DFT results

MACE-MPA-0 (machine-learned potential) gives a (010)-oriented surface of monoclinic Ga3 In1 N2 Sb2 (Cm) (3.8 Å thick film) an E_surf of 0.22 J/m².
HSE06 predicts that a (101)-oriented surface of tetragonal Ru5 Ta1 Ti4 (P4/mmm) (12.0 Å thick film) (remark: doubtful: it includes the strain energy of another functional's geometry) has an E_surf of 3.13 J/m².
r2SCAN gives a (110)-oriented surface of cubic Cr3 W1 (Fm-3m) (10.3 Å thick film) an E_surf of 3.48 J/m².
HSE06 predicts that the (010) surface of YPdGa2 (Cmcm) (10.0 Å film) (remark: doubtful: it includes the strain energy of another functional's geometry) has an E_surf of 1.24 J/m².
LDA gives the (100) surface of Au2Ag3In2 (C2/m) (9.6 Å film) (remark: doubtful: it includes the strain energy of another functional's geometry) an E_surf of 1.05 J/m².
HSE06 predicts that a (010)-oriented surface of orthorhombic Ag1 Au2 Cu1 Sn2 (Cmme) (19.9 Å thick film) (remark: doubtful: it includes the strain energy of another functional's geometry) has an E_surf of 0.74 J/m².
HSE06 gives a (11-20)-oriented surface of trigonal Cu2 La1 Si2 Y1 (P-3m1) (6.2 Å thick film) (remark: doubtful: it includes the strain energy of another functional's geometry) an E_surf of 1.57 J/m².
HSE06 predicts that the (010) surface of FeCo3Pd3 (Imm2) (8.9 Å film) (remark: doubtful: it includes the strain energy of another functional's geometry) has an E_surf of 1.69 J/m².